DFT results

r2SCAN+rVV10 gives triclinic CdSb2F12 in P-1, no. 2 a mean Bader charge (Cd) of 1.59 e, a mean Bader charge (Sb) of 3.40 e and a mean Bader charge (F) of -0.70 e.
DFT-r2SCAN predicts that Sc3PdAl3Si2 in P-62m has a mean Bader charge (Sc) of 1.50 e, a mean Bader charge (Pd) of -3.37 e, a mean Bader charge (Al) of 1.35 e and a mean Bader charge (Si) of -2.59 e.
r2SCAN+rVV10 predicts that trigonal BaSrNi3 in P3m1, no. 156 has a mean Bader charge (Ba) of 0.83 e, a mean Bader charge (Sr) of 0.73 e and a mean Bader charge (Ni) of -0.51 e.
r2SCAN+rVV10 gives monoclinic PtAu3Bi6 in P21/c, no. 14 a mean Bader charge (Pt) of -0.91 e, a mean Bader charge (Au) of -0.56 e and a mean Bader charge (Bi) of 0.43 e.
DFT-r2SCAN predicts that cubic Y4Pd12Ga in Im-3m, no. 229 has a mean Bader charge (Y) of 1.78 e, a mean Bader charge (Pd) of -0.64 e and a mean Bader charge (Ga) of 0.51 e.
r2SCAN+rVV10 gives orthorhombic YCuSnTe3 in Pnma, no. 62 a mean Bader charge (Y) of 1.81 e, a mean Bader charge (Cu) of 0.12 e, a mean Bader charge (Sn) of 0.83 e and a mean Bader charge (Te) of -0.92 e.
DFT-r2SCAN gives Ca2YSn9 in P4/mmm a mean Bader charge (Ca) of 1.33 e, a mean Bader charge (Y) of 1.56 e and a mean Bader charge (Sn) of -0.47 e.
DFT-r2SCAN predicts that orthorhombic Pd2InSn2 in Pmmn, no. 59 has a mean Bader charge (Pd) of -0.69 e, a mean Bader charge (In) of 0.56 e and a mean Bader charge (Sn) of 0.41 e.
r2SCAN+rVV10 gives hexagonal KTi3Bi5 in P6/mmm, no. 191 a mean Bader charge (K) of 0.81 e, a mean Bader charge (Ti) of 0.92 e and a mean Bader charge (Bi) of -0.71 e.
DFT-r2SCAN predicts that monoclinic LaPdGa11 in C2/m, no. 12 has a mean Bader charge (La) of 1.48 e, a mean Bader charge (Pd) of -0.74 e and a mean Bader charge (Ga) of -0.07 e.
DFT-r2SCAN gives tetragonal ScHfZrIn in P4/nmm, no. 129 a mean Bader charge (Sc) of 1.08 e, a mean Bader charge (Hf) of 0.36 e, a mean Bader charge (Zr) of 0.09 e and a mean Bader charge (In) of -1.52 e.
DFT-r2SCAN predicts that Sr2CuAl in Amm2 has a mean Bader charge (Sr) of 1.24 e, a mean Bader charge (Cu) of -1.88 e and a mean Bader charge (Al) of -0.59 e.